When ScGaAl2N4 in Pm is calculated with evGW@r2SCAN, the theoretical band gap is 5.01 eV. When a neutral rhodium antisite on the copper site (Rh_Cu) (site 2 of 2) in BaRhCu2 in R3m (32-atom simulation cell, with respect to the elemental phases) is calculated with PBEsol, the formation energy is 0.02 eV. We ran PBEsol on a (100) film of BaAg3In (about 8 Å thick, with Cu for the outermost Ag) and found that its work function is 3.36 eV. We ran LAK on a neutral O interstitial in BaIr2 in P4332 (24-atom cell, Ir-rich) (remark: doubtful: it includes the strain energy of another functional's geometry) and found that its formation energy is -1.92 eV. We ran OFR2 on a neutral Ti vacancy (12-fold site) in Ti6Ga2C in P4/mmm (36-atom cell) and found that its density of states within about 0.4 eV of the Fermi level is 0.961 states/eV per atom. We ran HSE06 on Au4CuGa2 (110) in Pbam (film 10.9 angstroms in thickness) and found that its theoretical band gap is 0.00 eV. We ran r2SCAN on the (110) surface of MnNi2Al3 in P4/mmm (7.9 Å film) and found that its work function is 4.78 eV. We ran AM05 on a neutral germanium antisite on the tin site (Ge_Sn) in SnGe3 in R-3m (germanium-rich, 32 atoms/cell) (remark: doubtful: it includes the strain energy of another functional's geometry) and found that its formation energy is 0.04 eV.